polar Pca2₁ phase of HfO2 with 6.25 cat.% La and 3.12 cat.% Mo, stress-free, single Hf29La2MoO64 special quasirandom structure, collective polarization reversal through the Pbcm intermediate with oxygen crossing the cation planes
functional: DFT (LDA)
remark: not checked against measurements
ferroelectric switching energy barrier: 147.0 meV per formula unit
E_reversed − E_initial (dopants fixed in place): 3.2 meV per formula unit
spontaneous polarization P_s (half the switched charge along c): 67.5 μC cm⁻²

diffusion of the Si vacancy along the (011) twin boundary in MnP-type NiSi
functional: DFT (r2SCAN)
remark: not checked against measurements
migration energy barrier in the [100] direction: 0.94 eV
migration energy barrier in the [01-1] direction: 1.15 eV
minimum migration barrier over directions, relative to the bulk value: -0.03 eV
migration barrier in the easiest direction minus the bulk's, plus the segregation energy: -0.29 eV

Ru(0001), with a quarter layer of O in hcp hollows (2×2), F atom (bonded to Hf, and to Ru of the surface; one of 2 alike) of intact adsorbed HfF4, coverage 0.99 per nm²
functional: r2SCAN+rVV10
F-Hf bond distance: 2.03 Å
F(adsorbate)-Ru(surface) bond distance: 2.36 Å
z − z(top heavy atom of the adsorbate-free surface): 1.1 Å

gas-phase reaction SiCl2(OH2) → SiCl2 + H2O
functional: PBE0-D3(BJ)
initial-state Si-O bond length for the ligand that is lost: 2.090 Å
total bond order to the leaving ligand (Wiberg-Mayer analysis): 0.38
relaxed force constant of the dissociating bond: 48 N/m
net charge on the dissociating ligand in the undissociated reactant from Bader analysis: 0.01 e
vertical bond dissociation energy, electronic energy only: 65 kJ/mol

gas-phase electron-impact dissociative ionization GeH(SiH3) + e⁻ → SiH3⁺ + GeH + 2e⁻
functional: ωB97M-V//ωB97X-D3(BJ)
remark: not checked against measurements
thermochemical threshold E_th(0 K): 10.40 eV

gas-phase reaction B(NHMe)3 → B(NHMe)2 + NHMe
functional: a collision-limit estimate on ωB97M(2)//PBE0-D3(BJ)
remark: not checked against measurements
maximum possible log10 k∞ at 200 °C, k∞ in s⁻¹: -34.8
maximum possible log10 k∞ at 300 °C, k∞ in s⁻¹: -25.3
maximum possible log10 k∞ at 400 °C, k∞ in s⁻¹: -18.6

zinc-blende GaP, Al_Ga
functional: hybrid DFT (HSE06)
sole stable charge state: 0.00 e

solid In(C7H13N2)(Me)2 (C7H13N2 has SMILES CN=C(C)C=C(C)[N-]C), molecular crystal, space group P21212, hypothetical packing copied from the Al analogue
functional: PBE0-D4//rev-vdW-DF2
remark: the same calculation in rev-vdW-DF2 missed its lab check on differences between like compounds; melting and decomposition are ignored; this method overstates metal-organics' vapor pressures, on average over tenfold; the real compound may be bridged, and far less volatile; a very soft mode may overstate the entropy and pressure
decimal logarithm of the saturated vapour pressure in Pa at 25 °C: 1.4
decimal logarithm of the saturated vapour pressure in Pa at 75 °C: 3.6
decimal logarithm of the saturated vapour pressure in Pa at 125 °C: 5.1
sublimation temperature at 1 Torr vapor pressure: 313 K

gas-phase silylation Ni(CH2CHCH2)Cp + SiH2Cl2 → Ni(SiHCl2)Cp + CH3CHCH2
functional: ωB97X-D3(BJ)
bond length r(Ni–C) (reactant 1, reacting bond): 1.94 Å
Mayer bond order of the reacting Ni-C bond in the first reactant: 1.96
Hirshfeld atomic charge on nickel in reactant 1: 0.10 e
d(H–Si) of the reacting bond in the second reactant: 1.47 Å
Mayer's bond order for the reacting hydrogen-silicon bond in the second-listed reactant: 0.94

diamond-cubic Ge in Fd-3m, Te on Ge's site, charge +2
functional: hybrid DFT (HSE06)
remark: from a small supercell, whose images affect the defect strongly
distance between Te and its 4 nearest Ge neighbours: 2.70 Å
radial force constant k_r between Te and each of its 4 nearest Ge neighbours: 4.0 eV/Å²

wurtzite GaN with 12.5% Mg and 12.5% Ge on the cation sublattice, zero pressure, one Ga36Mg6Ge6N48 SQS
functional: r2SCAN+rVV10
average AIM (Bader) charge of Ga: 1.66 e
average AIM (Bader) charge of Ge: 2.06 e
average AIM (Bader) charge of Mg: 1.70 e
average AIM (Bader) charge of N: -1.72 e

Si(100)-(2×1), with one Cl on each dimer atom, etch step (*Ge)2SiCl2 + Cl(g) → (*Ge)SiCl3 + *Ge• (Cl• breaking the Si-Ge back bond, from the Si side; once the site has reacted with 1 Cl2; Ge in place of two of the site's Si neighbours), 1.18 nm² cell
functional: RPBE//r2SCAN+rVV10
remark: not checked against measurements; includes the strain of a crowded layer; the path was followed in a higher electronic state; without the halogen atom's spin-orbit coupling
reaction energy from the separated reactants to the product: -2.06 eV

amorphous SiBCN network in which 8% of the atoms are hydrogen (simulation cell Si28B24N54C8H10), one CH4 molecule, site of lowest insertion energy in one supercell, nearest atom of the unperturbed glass 2.84 Å from its center, tightest contact H–H 2.43 Å, thermal motion neglected
functional: r2SCAN+rVV10
remark: the glass is a bond-switching model; for the intact gas, which may also react with the glass
net Bader charge on the molecule: -0.01 e
greatest distance between bonded atoms of the molecule: 1.095 Å
maximum host-atom displacement: 0.03 Å
glass deformation energy E_def: 0.00 eV

fluorine-modified amorphous InGaZnO4 (bare starting surface, 7.7 substitutions/nm², each replacing one O with 2 F), reaction O(surface) + 2 HF(g) → 2 F(surface) + H2O(g), 1.16 nm² supercell
functional: RPA@PBEsol//r2SCAN+rVV10
remark: not checked against measurements; a rebuilt layer, which a real surface needn't reach; one patch of a glass that a learned potential made
avg. reaction energy, zero to current coverage: -1.54 eV

the reactant complex of the gas-phase oxidative addition Rh(acac)(CO) + N2H4 → Rh(acac)(NH2)2(CO), singlet; acac: acetylacetonate
functional: ωB97M-V//ωB97X-D3(BJ)
remark: not checked against measurements
relative enthalpy ΔH at 298 K (isolated reactants taken as zero): -163.7 kJ/mol

β-Ga2O3 (space group C2/m) doped with 1.6×10²¹ cm⁻³ Tl (4.17% substitution on the Ga sublattice), uncharged dopants in a regular array, each next to 6 oxygen atoms, r2SCAN lattice as before doping, mirror-only site symmetry, SOC ignored
functional: DFT (r2SCAN)
remark: not checked against measurements
cell volume times rms matrix element of the dopant potential between conduction states separated by 0.67 Å⁻¹ and lying 1.21 eV from the band edge: 120 eV Å³

a free-standing (111) film of 5 cation layers cut from polar orthorhombic (Pca21) ZrO2, polar axis c, with 1 HF taken up on each face per 46 Å² cell
functional: one-shot HSE06 on r2SCAN+rVV10 orbitals and geometries
remark: not checked against measurements
polymorph energy of the bulk from which the slab was cut, measured from the monoclinic (P21/c) bulk: 62.4 meV per cation

bare Rh(111) surface, aniline adsorbed, surface cell area 0.99 nm²
functional: r2SCAN+rVV10
remark: r2SCAN+rVV10's magnetism here may be an artefact
Δμ per cell on adsorption (positive for positive end outward): 0.83 e Å
work function change upon adsorption: -1.53 eV
ZPE correction to E_ads: -0.02 eV
entropy change on adsorption (harmonic approximation, 250 °C, 1 bar): -224 J/(mol K)

dipolar dissociation (DD) channel e⁻ + ReO3Br → O⁻ + [ReO2Br]⁺ + e⁻ (gas phase)
functional: r2SCAN-D4//ωB97X-D3(BJ)
remark: not checked against measurements
thermochemical threshold E_th(0 K): 14.27 eV

EuGe2-type CaSi2 in P-3m1, r2SCAN structure
functional: LAK
ballistic-limit conductance per cross-sectional area, current crossing the (0001) plane: 0.125 ×10¹⁵ S/m²
ballistic-limit conductance per cross-sectional area, current crossing the (10-10) plane: 0.179 ×10¹⁵ S/m²
ballistic-limit conductance per cross-sectional area, current crossing the (11-20) plane: 0.177 ×10¹⁵ S/m²
ballistic-limit conductance per cross-sectional area, current crossing the (10-11) plane: 0.166 ×10¹⁵ S/m²

pseudomorphic Cu on Ir(110), 1 monolayer
functional: r2SCAN+rVV10
work function: 4.80 eV
d_min between first-ML atoms and substrate Ir: 2.54 Å
QTAIM (Bader) charge per atom of the first layer: 0.23 e
absolute Hirshfeld spin moment per atom of the top layer: 0.00 Bohr magnetons
first moment of the top layer's d-projected DOS relative to E_F: -2.24 eV

Mo2N in I41/amd, Ni migration by the vacancy mechanism, on Mo's site, paired with a vacancy of Mo
functional: DFT (r2SCAN)
remark: not checked against measurements; the host's order may not be its lowest; the perfect host can distort, which makes this less sure; a lower path may be missing; activation energies built on it missed their lab check
diffusion barrier along [100]: 2.61 eV
E_m (3D), upper bound: 2.62 eV
maximum saddle-point energy of the dopant-moving jumps, with the lowest dopant–vacancy pair as zero: 0.71 eV

α-cristobalite SiO2(101) with 4.9 single silanols per nm², etch step (*O)3Si(OH) + H2O(g) + NH3(g) → (*O)2Si(OH)2 + *OH + NH3(g) (H2O breaking the Si-O back bond, with NH3 as the proton's relay), 1.63 nm² cell
functional: HSE06-D3(BJ)//r2SCAN+rVV10
remark: not checked against measurements
total binding energy of the two coadsorbed reactants relative to the free molecules and surface (negative if bound): -1.27 eV
E(separated products) − E(separated reactants): 0.22 eV
reaction energy from separated reactants to separated products at the most favorable site found: -0.05 eV
energy of the adsorbed products relative to the separated reactants: -0.45 eV

bare Cu(111), reaction HfCl4 → HfCl3* + Cl* at a full inhibitor layer of 1,3-dimethylimidazol-2-ylidene (bound by IMe → C5H7N2* + ½ H2; 3.4 per nm²), less one molecule per cell,, 1.48 nm² cell
functional: r2SCAN+rVV10
remark: not checked against measurements; the inhibitors move aside, over an unknown barrier
TS energy relative to separated reactants: -0.94 eV
activation energy from the adsorbed state: 0.38 eV
shift of the transition-state energy by the inhibitor, inhibited less uninhibited surface, each at its best site: 0.17 eV
reaction energy before product desorption, relative to the separated reactants: -1.38 eV

F at the coincidence interface of Ir(111) with O-terminated α-quartz SiO2(0001), most stable interstitial site, one solute atom per 0.83 nm², matched at 13:4 surface cells, rotated by 13.9°, SiO2 strained by -0.4% and -0.4%
functional: DFT (r2SCAN)
remark: not checked against measurements; an idealized interface, with no sites tried inside the SiO2; the partner has distorted; an atom of the other material was displaced
E_seg relative to a substitutional site in bulk Ir (negative if bound): -4.04 eV

AlBrI_ad → AlI_ad + Br_ad on Al-terminated γ-TiAl (110)
functional: RPBE//rev-vdW-DF2
remark: this method puts whole depositions too far uphill
reaction energy with each species adsorbed separately: 0.18 eV

substitutional defect H_Se in an unsupported 1T-ZrSe2 sheet one monolayer thick
functional: hybrid DFT (HSE06)
remark: a carrier spreads over the cell; such sites, shapes and spins missed their lab check
net spin magnetic moment (q = 0): 1 Bohr magnetons
distance from H to the nearest Zr atom, charge state q = 0: 2.31 Å
net Bader charge of H in the 0 charge state: -0.66 e

H2Se adsorbed at the bare (101) facet of anatase-phase TiO2, non-dissociative adsorption, θ = 0.86 nm⁻²
functional: rev-vdW-DF2//r2SCAN+rVV10
remark: not checked against measurements
adsorbate binding energy E_b (more negative = stronger binding): -0.62 eV

post-reaction complex for the gas-phase ligand metathesis MoF5 + Al(CH3)3 → Mo(CH3)F4 + Al(CH3)2F, spin multiplicity 2
functional: PBE0-D3(BJ)//ωB97X-D3(BJ) (ωB97X-V for some structures)
remark: not checked against measurements
relative enthalpy ΔH at 298 K (isolated reactants taken as zero): -226.0 kJ/mol

amorphous In-Ga-Zn oxide (In:Ga:Zn = 1:1:2), In atom (neighbours O at 2.06, 2.09 and 2.09 Å; nearest metal Zn at 3.05 Å; 1.82 Å from the defect) with the most spin in its sphere at an O vacancy (charge +1; the missing O was bonded to 1 In, 1 Ga and 2 Zn; nearest metals In at 1.8 Å, Zn at 2.4 Å, Zn at 2.4 Å, Ga at 2.7 Å and Zn at 3.4 Å)
functional: HSE06 on r2SCAN geometries
remark: a learned potential made the glass; this form is never the stable one in HSE06
s contribution to the local spin moment in the PAW sphere: 0.171 electrons
p-orbital spin population in the atom's PAW sphere: 0.109 electrons
net spin of d character in the atom's projector augmented-wave sphere: 0.001 electrons

single gas-phase pair of neutral Mg and Sr atoms, lowest electronic state found, positive when Sr carries the partial positive charge
functional: scalar-relativistic r2SCAN
μ at 3 Å separation: -0.47 D
μ at 3.25 Å separation: -0.30 D
μ at 3.5 Å separation: -0.06 D
μ at 3.75 Å separation: 0.11 D

HfSiO4 in I41/amd, F_O–Va_Si complex, charge -3, Cs symmetry, atom: the defect's F, with 2 Hf and 1 O as neighbours
functional: HSE06 at r2SCAN's lattice
Einstein frequency along the stiffest axis (all other atoms fixed): 487 cm⁻¹